DFT results

At the one-shot HSE06 on r2SCAN+rVV10 orbitals and geometries level, a free-standing (100) film of 2 cation layers cut from non-polar orthorhombic (Pbcn) HfO2 (indexed on a 4.9 × 5.7 × 5.2 Å cell, bare) (remark: not checked against measurements) shows a ΔE_bulk of the parent phase relative to the m-phase (P21/c) of 65.4 meV per cation. At the LDA on r2SCAN+rVV10 geometries level, a Pca2_1 ZrO2 (011) slab in vacuum (5 cation layers) (polar axis c, bare) (remark: not checked against measurements) shows a ΔE_bulk of the parent phase relative to the m-phase (P21/c) of 40.1 meV per cation. According to r2SCAN on r2SCAN+rVV10 geometries, a free-standing (111) film of 2 cation layers cut from polar orthorhombic (Pca21) Hf0.5Zr0.5O2 (polar axis c, Hf and Zr in alternate planes, 1×2 cell, with 1 × (O²⁻ added on the positive face and O²⁻ taken off on the negative face) per 91 Å² cell) (remark: not checked against measurements) has a ΔE_bulk of the parent phase relative to the m-phase (P21/c) of 54.6 meV per cation.